First-principles data

Calculations on LaRu2SiAs (space group I4mm) with vdW-DF3-opt1 yield a DOS within ~0.4 eV of E_F of 0.439 states/eV per atom.

Calculations on Pt3S2Se2Te2 (space group C2/m) with r2SCAN+rVV10 yield a DOS within ~0.4 eV of E_F of 0.228 states/eV per atom.

Calculations on Au(Ir) (site 1 of 2) in Hf2Ir2CoNiAl2 (space group P-4m2) (1-in-8 replacement) with DFT (PBEsol) yield a DOS within ~0.4 eV of E_F of 0.544 states/eV per atom, a spin polarization ratio near the Fermi energy of 4.71 % and a maximum site-projected spin moment of 0.907 μ_B.

Calculations on neutral Cu(Nb) in NbCu2 (space group P6_3/mmc) (36 atoms/cell) with r2SCAN+SOC yield a DOS within ~0.4 eV of E_F of 0.972 states/eV per atom.

Calculations on Zr(Ca) in Ca2PtZn3Ga4 (space group P-4m2) (1-in-8 replacement) with hybrid DFT (HSE06) yield a DOS within ~0.4 eV of E_F of 0.341 states/eV per atom.

With hybrid DFT (HSE06), we obtain for Sb(Si) in Fe2Si (space group P-3m1) (doped with 25% antimony) a DOS within ~0.4 eV of E_F of 0.365 states/eV per atom, a spin polarization ratio near the Fermi energy of -21.86 %, a total spin magnetic moment of the cell of 21.53 μ_B and a maximum site-projected spin moment of 3.146 μ_B.

Calculations on Cd(Ag) (next to 2 Ag and 10 Au) in Au7Ag3 (space group C2/m) (doped with 16.7% cadmium) with DFT (PBEsol) (remark: doubtful: the k-mesh, or the interpolation on it, may be too coarse) yield a DOS within ~0.4 eV of E_F of 0.262 states/eV per atom.

Calculations on Ca4Sn2N (space group I41/amd) with HSE12s yield a DOS within ~0.4 eV of E_F of 0.402 states/eV per atom.

With TM, we obtain for SrMgAl4 (space group P-3m1) (remark: doubtful) a DOS within ~0.4 eV of E_F of 0.500 states/eV per atom.

With DFT-LDA, we obtain for half-Heusler TiNiSb a DOS within ~0.4 eV of E_F of 1.328 states/eV per atom.

Calculations on neutral V(Y) (14-fold site) in Y4Co4Ga (space group C2/m) (27 atoms/cell) with HSE12s yield a DOS within ~0.4 eV of E_F of 0.584 states/eV per atom, a spin polarization ratio near the Fermi energy of -4.22 %, a total spin magnetic moment of the cell of 17.82 μ_B and a maximum site-projected spin moment of 2.003 μ_B.

With vdW-DF-cx, we obtain for neutral Vac(V) in Ti2VAu (space group P4_2/mmc) (32 atoms/cell) (remark: doubtful) a DOS within ~0.4 eV of E_F of 1.058 states/eV per atom, a spin polarization ratio near the Fermi energy of -0.05 %, a total spin magnetic moment of the cell of 3.104 μ_B and a maximum site-projected spin moment of 1.814 μ_B.

Calculations on Pb substituting for Ge in Mg3Sc3CuGe2 (space group P31m) (1 in 6) with DFT (r2SCAN) yield a DOS within ~0.4 eV of E_F of 0.435 states/eV per atom.

With hybrid DFT (HSE06), we obtain for V4Cr3Ru (space group Pmmm) a DOS within ~0.4 eV of E_F of 0.489 states/eV per atom, a G_VRH of 80.11 GPa, a polycrystalline Young's modulus (Hill) of 218.2 GPa, a VRH Poisson's ratio of 0.362, a polycrystalline longitudinal elastic wave velocity v_l of 6.878 km/s and an aggregate shear-wave velocity V_S of 3.200 km/s.

With DFT (r2SCAN), we obtain for Mo3Ru5 (space group P-6m2) a DOS within ~0.4 eV of E_F of 0.913 states/eV per atom.

With r2SCAN+SOC, we obtain for Ge(In) in La6In2NO (space group Fm-3m) (1-in-8 replacement) a DOS within ~0.4 eV of E_F of 0.528 states/eV per atom.